GaO4P (#63) | r2SCAN | formation energy per atom: -2.23 eV/atom; vs lab value: GaO4P (trigonal, P3121): formation enthalpy -1413 kJ/mol
GeSr6 (#164) | r2SCAN | formation energy per atom: -0.14 eV/atom